Calculated properties

1. trigonal Li4Ta4O9 [P-31m]: DFT (r2SCAN) formation enthalpy -2.7 eV/atom
2. tetragonal Dy2Au2Sn [P4_2/mnm], (101) surface: RPBE N adsorption energy (RPBE) -0.51 eV
3. monoclinic Mg5InGa6Al3Te20 [C2]: DFT (r2SCAN) theoretical density 4.71 g/cc, energy above the lowest-energy combination of other phases 1 meV per atom, cohesive energy 3.04 eV/atom
4. cubic neodymium hexaboride (NdB6) [Pm-3m]: DFT-PBEsol (remark: 4f moments left out) net spin moment 0.0 μ_B/atom
5. orthorhombic KEuSi [Cmcm]: r²SCAN+rVV10 net spin moment 2.5 μ_B/atom
6. monoclinic InSi18As6 [C2/m]: DFT (r2SCAN) theoretical band gap 0.0 eV
7. monoclinic CuMgSi2O6 [P2_1/c]: DFT (r2SCAN) incompressibility 103 GPa
8. tetragonal CsLiTe [P4/nmm], (001) surface: band alignment in G0W0 (on r²SCAN's bands) ionization energy (G0W0) 3.72 eV, electron affinity χ of the lowest-energy surface from G_0W_0 -0.19 eV